Simulation summary

When the Σ11 (7 7 10)/(1 1 14)[1-10] asymmetric tilt grain boundary in bcc Mo is calculated with PBEsol (remark: not checked against measurements), the work of separation (W_sep) is 4.84 J m-2.
When the gas-phase reaction e + AuBr → Au⁺ + Br + 2e is calculated with CCSD(T)//ωB97X-D3(BJ) (remark: not checked against measurements), the thermochemical onset at 0 K is 11.73 eV.